Compound, Space group, Method, Remark, Ratio of bulk to shear moduli (K/G), Longitudinal sound velocity v_L [km/s], Sound velocity v_T (shear mode) [km/s], Debye sound velocity v_D [km/s], Debye temperature T_D [K], "κ_ph,min [W m⁻¹ K⁻¹]"
pyrochlore In2Ru2O7, -, r2SCAN meta-GGA, -, 2.31, 6.77, 3.55, 3.97, 526, 1.5
C24H24MnN6O4, "P-1, #2", r2SCAN+rVV10, -, 2.67, 4.30, 2.15, 2.41, 347, 1.1
La2MnCo3As4, P-4m2, r2SCAN meta-GGA, "metallic, and in good metals electrons carry most of the heat", 1.63, 4.87, 2.83, 3.14, 360, 0.87
Sc3Ni20B6, "Fm-3m, #225", r2SCAN meta-GGA, "metallic, and in good metals electrons carry most of the heat", 2.40, 6.69, 3.47, 3.88, 534, 1.6